DFT results

Formula; Symmetry; Theory; Remark; Result
monoclinic Zn2Ge2AsP3; No. 5; r2SCAN with HSE06 band edges; -; "p type limit above valence band -0.20 eV; n type limit below conduction band 0.49 eV"
orthorhombic LaSi2P6; No. 36; r2SCAN with HSE06 band edges; -; "p type limit above valence band -0.10 eV; n type limit below conduction band 0.00 eV"
triclinic Hf7ZrO16; No. 1; r2SCAN with HSE06 band edges; -; p type limit above valence band 0.97 eV
orthorhombic TiSn7O16; No. 71; r2SCAN with HSE06 band edges; only lower bounds; "p type limit above valence band 0.79 eV; n type limit below conduction band -1.33 eV"
IrSiS; P21/c; r2SCAN with HSE06 band edges; -; "p type limit above valence band 0.22 eV; n type limit below conduction band -0.42 eV"
triclinic Sn(PF6)F; No. 1; r2SCAN+rVV10 with HSE06 band edges; only lower bounds; p type limit above valence band 1.78 eV
orthorhombic GaAl4Sb5; No. 44; r2SCAN+rVV10 with HSE06 band edges; -; "p type limit above valence band -0.58 eV; n type limit below conduction band 0.05 eV"
YAM (YAM); -; r2SCAN with HSE06 band edges; -; "p type limit above valence band 1.38 eV; n type limit below conduction band 0.61 eV"
tetragonal AgZn2InS4; No. 121; r2SCAN with HSE06 band edges; -; "p type limit above valence band 0.64 eV; n type limit below conduction band 0.35 eV"
rhombohedral potassium lanthanum sulfide (KLaS2); No. 166; r2SCAN+rVV10 with HSE06 band edges; -; "p type limit above valence band 0.89 eV; n type limit below conduction band -0.18 eV"
rhombohedral YBiO3; No. 161; r2SCAN with HSE06 band edges; -; p type limit above valence band 1.21 eV
trigonal barium metatantalate (BaTa2O6); No. 162; r2SCAN with HSE06 band edges; -; p type limit above valence band 1.36 eV
cubic Ga3AlSb4; No. 215; r2SCAN+rVV10 with HSE06 band edges; -; "p type limit above valence band -0.74 eV; n type limit below conduction band -0.12 eV"
trigonal BiSiTe3; No. 162; r2SCAN+rVV10 with HSE06 band edges; -; "p type limit above valence band -0.33 eV; n type limit below conduction band 0.21 eV"
trigonal lithium hexafluorohafnate (Li2HfF6); No. 162; r2SCAN with HSE06 band edges; only lower bounds; "p type limit above valence band 1.35 eV; n type limit below conduction band 1.61 eV"
half-Heusler ZrRhSb; -; r2SCAN with HSE06 band edges; -; "p type limit above valence band -0.50 eV; n type limit below conduction band -0.26 eV"